r2SCAN+rVV10 + harmonic transition-state theory on rescaled r2SCAN geometries and vibrations gives C migration by the interstitial mechanism in NiAl (Pm-3m) (remark: not checked against measurements) a base-10 logarithm of the diffusivity D (m²/s) at 100 °C of -12.0, a base-10 logarithm of the diffusivity D (m²/s) at 400 °C of -9.6, a base-10 logarithm of the diffusivity D (m²/s) at 800 °C of -8.5, a diffusion activation energy Q (from the slope of the Arrhenius plot at 400 °C) of 0.39 eV and a log10 of the diffusion pre-exponential factor D_0 (m²/s) at 400 °C of -6.7.

PBEsol + harmonic transition-state theory on rescaled r2SCAN geometries and vibrations gives H migration by the interstitial mechanism in TiAlN2 (I41/amd) (no tunneling, in the fastest direction, within the (001) plane) (remark: not checked against measurements; most of the impurity would be trapped at vacancies, so a measured diffusivity would be lower) a base-10 logarithm of the diffusivity D (m²/s) at 100 °C of -9.2, a base-10 logarithm of the diffusivity D (m²/s) at 400 °C of -8.1, a base-10 logarithm of the diffusivity D (m²/s) at 800 °C of -7.6, a diffusion activation energy Q (from the slope of the Arrhenius plot at 400 °C) of 0.19 eV and a log10 of the diffusion pre-exponential factor D_0 (m²/s) at 400 °C of -6.7.

RPBE + harmonic transition-state theory on rescaled r2SCAN geometries and vibrations predicts that an extra H atom in amorphous Ti35Si22N43 (mean over cells, no tunneling) (remark: not checked against measurements; for H in metallic glasses such barriers are mostly above the measured ones; a learned potential made the glass; may be off by several orders of magnitude) has a lg(D/(m²·s⁻¹)) at 25 °C of -28.2, a lg(D/(m²·s⁻¹)) at 100 °C of -23.7 and a lg(D/(m²·s⁻¹)) at 400 °C of -15.9.

PBEsol + harmonic transition-state theory on rescaled RPBE geometries and vibrations predicts that interstitial N (N_i) diffusion in Co (P6_3/mmc) (ferromagnetic, in the fastest direction, within the (001) plane) (remark: the same calculation in RPBE missed its lab check on diffusivities) has a base-10 logarithm of the diffusivity D (m²/s) at 100 °C of -24.5, a base-10 logarithm of the diffusivity D (m²/s) at 400 °C of -16.3, a base-10 logarithm of the diffusivity D (m²/s) at 800 °C of -12.6, a diffusion activation energy Q (from the slope of the Arrhenius plot at 400 °C) of 1.36 eV and a log10 of the diffusion pre-exponential factor D_0 (m²/s) at 400 °C of -6.2.

RPBE + harmonic transition-state theory on rescaled r2SCAN geometries and vibrations gives interstitial N (N_i) diffusion in iridium silicide IrSi (Pnma) (in the slowest direction, along [100]) (remark: not checked against measurements; reaching this path from the most stable site may cost more) a base-10 logarithm of the diffusivity D (m²/s) at 100 °C of -24.6, a base-10 logarithm of the diffusivity D (m²/s) at 400 °C of -16.3, a base-10 logarithm of the diffusivity D (m²/s) at 800 °C of -12.4, a diffusion activation energy Q (from the slope of the Arrhenius plot at 400 °C) of 1.38 eV and a log10 of the diffusion pre-exponential factor D_0 (m²/s) at 400 °C of -5.9.

PBEsol + harmonic transition-state theory on rescaled r2SCAN geometries and vibrations gives interstitial C (C_i) diffusion in TiAl intermetallic (P4/mmm) (in the fastest direction, within the (001) plane) (remark: not checked against measurements; run without spin, though r2SCAN would give the crystal moments; reaching this path from the most stable site may cost more) a base-10 logarithm of the diffusivity D (m²/s) at 100 °C of -39.6, a base-10 logarithm of the diffusivity D (m²/s) at 400 °C of -24.5, a base-10 logarithm of the diffusivity D (m²/s) at 800 °C of -17.3, a diffusion activation energy Q (from the slope of the Arrhenius plot at 400 °C) of 2.53 eV and a log10 of the diffusion pre-exponential factor D_0 (m²/s) at 400 °C of -5.5.

RPBE + harmonic transition-state theory on rescaled r2SCAN geometries and vibrations gives interstitial C (C_i) diffusion in RuAl intermetallic (Pm-3m) (remark: not checked against measurements) a base-10 logarithm of the diffusivity D (m²/s) at 100 °C of -27.1, a base-10 logarithm of the diffusivity D (m²/s) at 400 °C of -17.8, a base-10 logarithm of the diffusivity D (m²/s) at 800 °C of -13.4, a diffusion activation energy Q (from the slope of the Arrhenius plot at 400 °C) of 1.56 eV and a log10 of the diffusion pre-exponential factor D_0 (m²/s) at 400 °C of -6.2.

r2SCAN + harmonic transition-state theory predicts that interstitial H (H_i) diffusion in Ru (P6_3/mmc) (no tunneling, in the fastest direction, along [001]) (remark: this method missed its lab check on activation energies) has a base-10 logarithm of the diffusivity D (m²/s) at 100 °C of -13.9, a base-10 logarithm of the diffusivity D (m²/s) at 400 °C of -10.5, a base-10 logarithm of the diffusivity D (m²/s) at 800 °C of -8.9, a diffusion activation energy Q (from the slope of the Arrhenius plot at 400 °C) of 0.57 eV and a log10 of the diffusion pre-exponential factor D_0 (m²/s) at 400 °C of -6.2.

RPBE + harmonic transition-state theory on rescaled r2SCAN geometries and vibrations gives interstitial O (O_i) diffusion in Au (Fm-3m) (remark: the same calculation in r2SCAN missed its lab check on diffusivities; most of the impurity would be trapped at vacancies, so a measured diffusivity would be lower) a base-10 logarithm of the diffusivity D (m²/s) at 100 °C of -13.2, a base-10 logarithm of the diffusivity D (m²/s) at 400 °C of -10.1, a base-10 logarithm of the diffusivity D (m²/s) at 800 °C of -8.7, a diffusion activation energy Q (from the slope of the Arrhenius plot at 400 °C) of 0.51 eV and a log10 of the diffusion pre-exponential factor D_0 (m²/s) at 400 °C of -6.3.

PBEsol + harmonic transition-state theory on rescaled r2SCAN geometries and vibrations predicts that interstitial S (S_i) diffusion in Rh (Fm-3m) (remark: not checked against measurements; the small cell strains the saddle, raising its energy; most of the impurity would be trapped at vacancies, so a measured diffusivity would be lower) has a base-10 logarithm of the diffusivity D (m²/s) at 100 °C of -33.0, a base-10 logarithm of the diffusivity D (m²/s) at 400 °C of -21.1, a base-10 logarithm of the diffusivity D (m²/s) at 800 °C of -15.5, a diffusion activation energy Q (from the slope of the Arrhenius plot at 400 °C) of 1.99 eV and a log10 of the diffusion pre-exponential factor D_0 (m²/s) at 400 °C of -6.2.

r2SCAN + harmonic transition-state theory predicts that interstitial B (B_i) diffusion in titanium silicide TiSi (Pnma) (in the fastest direction, along [010]) (remark: not checked against measurements; most of the impurity would be trapped at vacancies, so a measured diffusivity would be lower) has a base-10 logarithm of the diffusivity D (m²/s) at 100 °C of -29.9, a base-10 logarithm of the diffusivity D (m²/s) at 400 °C of -19.4, a base-10 logarithm of the diffusivity D (m²/s) at 800 °C of -14.6, a diffusion activation energy Q (from the slope of the Arrhenius plot at 400 °C) of 1.74 eV and a log10 of the diffusion pre-exponential factor D_0 (m²/s) at 400 °C of -6.4.

r2SCAN+rVV10 + harmonic transition-state theory on rescaled r2SCAN geometries and vibrations predicts that interstitial B (B_i) diffusion in titanium aluminum carbide Ti2AlC (P6_3/mmc) (in the fastest direction, within the (001) plane) (remark: not checked against measurements) has a base-10 logarithm of the diffusivity D (m²/s) at 100 °C of -21.3, a base-10 logarithm of the diffusivity D (m²/s) at 400 °C of -14.5, a base-10 logarithm of the diffusivity D (m²/s) at 800 °C of -11.4, a diffusion activation energy Q (from the slope of the Arrhenius plot at 400 °C) of 1.12 eV and a log10 of the diffusion pre-exponential factor D_0 (m²/s) at 400 °C of -6.1.

r2SCAN + harmonic transition-state theory gives interstitial S (S_i) diffusion in titanium nitride TiN (Fm-3m) (at rest S takes a site of N and pushes that atom out) (remark: not checked against measurements; the small cell strains the interstitial, raising its energy; the small cell strains the saddle, raising its energy; most of the impurity would be trapped at vacancies, so a measured diffusivity would be lower) a base-10 logarithm of the diffusivity D (m²/s) at 100 °C of -46.7, a base-10 logarithm of the diffusivity D (m²/s) at 400 °C of -28.9, a base-10 logarithm of the diffusivity D (m²/s) at 800 °C of -20.6, a diffusion activation energy Q (from the slope of the Arrhenius plot at 400 °C) of 2.95 eV and a log10 of the diffusion pre-exponential factor D_0 (m²/s) at 400 °C of -6.8.

r2SCAN + harmonic transition-state theory predicts that H migration by the interstitial mechanism in ZrB2 (P6/mmm) (no tunneling, in the fastest direction, within the (001) plane) (remark: not checked against measurements) has a base-10 logarithm of the diffusivity D (m²/s) at 100 °C of -13.2, a base-10 logarithm of the diffusivity D (m²/s) at 400 °C of -10.2, a base-10 logarithm of the diffusivity D (m²/s) at 800 °C of -8.8, a diffusion activation energy Q (from the slope of the Arrhenius plot at 400 °C) of 0.50 eV and a log10 of the diffusion pre-exponential factor D_0 (m²/s) at 400 °C of -6.5.

RPBE + harmonic transition-state theory on rescaled r2SCAN geometries and vibrations predicts that interstitial Br (Br_i) diffusion in titanium silicide TiSi2 (Fddd) (at rest Br takes a site of Si and pushes that atom out, with a the shortest axis and c the longest, in the fastest direction, along [001]) (remark: not checked against measurements; the small cell strains the saddle, raising its energy; most of the impurity would be trapped at vacancies, so a measured diffusivity would be lower) has a base-10 logarithm of the diffusivity D (m²/s) at 100 °C of -34.6, a base-10 logarithm of the diffusivity D (m²/s) at 400 °C of -22.2, a base-10 logarithm of the diffusivity D (m²/s) at 800 °C of -16.4, a diffusion activation energy Q (from the slope of the Arrhenius plot at 400 °C) of 2.07 eV and a log10 of the diffusion pre-exponential factor D_0 (m²/s) at 400 °C of -6.7.

PBEsol + harmonic transition-state theory on rescaled r2SCAN geometries and vibrations gives interstitial O (O_i) diffusion in W (Pm-3n) (remark: the same calculation in r2SCAN missed its lab check on diffusivities) a base-10 logarithm of the diffusivity D (m²/s) at 100 °C of -23.0, a base-10 logarithm of the diffusivity D (m²/s) at 400 °C of -15.6, a base-10 logarithm of the diffusivity D (m²/s) at 800 °C of -12.2, a diffusion activation energy Q (from the slope of the Arrhenius plot at 400 °C) of 1.23 eV and a log10 of the diffusion pre-exponential factor D_0 (m²/s) at 400 °C of -6.4.

PBEsol + harmonic transition-state theory on rescaled r2SCAN geometries and vibrations predicts that interstitial O (O_i) diffusion in NbAl3 intermetallic (I4/mmm) (in the fastest direction, within the (001) plane) (remark: not checked against measurements) has a base-10 logarithm of the diffusivity D (m²/s) at 100 °C of -15.1, a base-10 logarithm of the diffusivity D (m²/s) at 400 °C of -11.2, a base-10 logarithm of the diffusivity D (m²/s) at 800 °C of -9.5, a diffusion activation energy Q (from the slope of the Arrhenius plot at 400 °C) of 0.64 eV and a log10 of the diffusion pre-exponential factor D_0 (m²/s) at 400 °C of -6.5.

PBEsol + harmonic transition-state theory on rescaled r2SCAN geometries and vibrations gives an extra H atom in amorphous TiN (mean over cells, no tunneling) (remark: not checked against measurements; for H in metallic glasses such barriers are mostly above the measured ones; a learned potential made the glass; may be off by several orders of magnitude) a lg(D/(m²·s⁻¹)) at 25 °C of -35.2, a lg(D/(m²·s⁻¹)) at 100 °C of -29.3 and a lg(D/(m²·s⁻¹)) at 400 °C of -18.9.

PBEsol + harmonic transition-state theory on rescaled r2SCAN geometries and vibrations gives interstitial F (F_i) diffusion in tungsten nitride WN (Pm-3m) (at rest F takes a site of N and pushes that atom out) (remark: not checked against measurements; the lowest interstitial has a host atom off its site, which may take a high barrier to reach; in the undisturbed crystal it would dissolve less, bind to vacancies much more strongly and perhaps move faster; a lower path may have been missed; most of the impurity would be trapped at vacancies, so a measured diffusivity would be lower; reaching this path from the most stable site may cost more) a base-10 logarithm of the diffusivity D (m²/s) at 100 °C of -66.7, a base-10 logarithm of the diffusivity D (m²/s) at 400 °C of -40.1, a base-10 logarithm of the diffusivity D (m²/s) at 800 °C of -27.9, a diffusion activation energy Q (from the slope of the Arrhenius plot at 400 °C) of 4.40 eV and a log10 of the diffusion pre-exponential factor D_0 (m²/s) at 400 °C of -7.2.

RPBE + harmonic transition-state theory on rescaled r2SCAN geometries and vibrations predicts that interstitial Cl (Cl_i) diffusion in tantalum nitride TaN (P-62m) (at rest Cl takes a site of N and pushes that atom out, in the fastest direction, nearly isotropic) (remark: not checked against measurements; the small cell strains the interstitial, raising its energy; the small cell strains the saddle, raising its energy; one saddle of the network is mostly a move of host atoms, with an assumed prefactor; a lower path may have been missed; most of the impurity would be trapped at vacancies, so a measured diffusivity would be lower) has a base-10 logarithm of the diffusivity D (m²/s) at 100 °C of -56.0, a base-10 logarithm of the diffusivity D (m²/s) at 400 °C of -33.8, a base-10 logarithm of the diffusivity D (m²/s) at 800 °C of -23.6, a diffusion activation energy Q (from the slope of the Arrhenius plot at 400 °C) of 3.68 eV and a log10 of the diffusion pre-exponential factor D_0 (m²/s) at 400 °C of -6.3.

r2SCAN + harmonic transition-state theory predicts that interstitial O (O_i) diffusion in Zr (P6_3/mmc) (in the fastest direction, nearly isotropic) (remark: this method missed its lab check on diffusivities) has a base-10 logarithm of the diffusivity D (m²/s) at 100 °C of -33.6, a base-10 logarithm of the diffusivity D (m²/s) at 400 °C of -21.3, a base-10 logarithm of the diffusivity D (m²/s) at 800 °C of -15.7, a diffusion activation energy Q (from the slope of the Arrhenius plot at 400 °C) of 2.03 eV and a log10 of the diffusion pre-exponential factor D_0 (m²/s) at 400 °C of -6.1.

RPBE + harmonic transition-state theory on rescaled r2SCAN geometries and vibrations gives interstitial Cl (Cl_i) diffusion in zirconium nitride ZrN (Fm-3m) (at rest Cl takes a site of N and pushes that atom out) (remark: not checked against measurements; the small cell strains the interstitial, raising its energy; the small cell strains the saddle, raising its energy; most of the impurity would be trapped at vacancies, so a measured diffusivity would be lower) a base-10 logarithm of the diffusivity D (m²/s) at 100 °C of -33.6, a base-10 logarithm of the diffusivity D (m²/s) at 400 °C of -21.8, a base-10 logarithm of the diffusivity D (m²/s) at 800 °C of -16.3, a diffusion activation energy Q (from the slope of the Arrhenius plot at 400 °C) of 1.96 eV and a log10 of the diffusion pre-exponential factor D_0 (m²/s) at 400 °C of -7.1.

r2SCAN+rVV10 + harmonic transition-state theory on rescaled r2SCAN geometries and vibrations predicts that interstitial Cl (Cl_i) diffusion in PtAl2 intermetallic (Fm-3m) (remark: not checked against measurements; a lower, broken-up form of the interstitial isn't counted; an unconverged hop may be higher; the barrier differs much at the rougher settings that chose the path; most of the impurity would be trapped at vacancies, so a measured diffusivity would be lower) has a base-10 logarithm of the diffusivity D (m²/s) at 100 °C of -12.4, a base-10 logarithm of the diffusivity D (m²/s) at 400 °C of -10.4, a base-10 logarithm of the diffusivity D (m²/s) at 800 °C of -9.4, a diffusion activation energy Q (from the slope of the Arrhenius plot at 400 °C) of 0.34 eV and a log10 of the diffusion pre-exponential factor D_0 (m²/s) at 400 °C of -7.9.

r2SCAN+rVV10 + harmonic transition-state theory on rescaled r2SCAN geometries and vibrations predicts that F migration by the interstitial mechanism in Mo (Im-3m) (remark: not checked against measurements; most of the impurity would be trapped at vacancies, so a measured diffusivity would be lower) has a base-10 logarithm of the diffusivity D (m²/s) at 100 °C of -9.7, a base-10 logarithm of the diffusivity D (m²/s) at 400 °C of -8.5, a base-10 logarithm of the diffusivity D (m²/s) at 800 °C of -7.9, a diffusion activation energy Q (from the slope of the Arrhenius plot at 400 °C) of 0.19 eV and a log10 of the diffusion pre-exponential factor D_0 (m²/s) at 400 °C of -7.0.